crystal, space group, system, functional, result
Ga6N5Sb, Pm, "neutral N-on-Ga antisite (site 1 of 6), 24-atom cell, from the pure elements", DFT-PBEsol, defect formation energy 1.7 eV
LaPtAs, P63/mmc, -, DFT-PBEsol, average DOS within approximately ±0.4 eV of the Fermi level 0.350 states/eV per atom
HfAuAg, P4/nmm, -, DFT-HSE06, calculated bandgap 0.0 eV
(100) Ti3MoGa2 surface, Cmmm, 4.3 Å film, DFT-PBEsol, vacuum work function 3.9 eV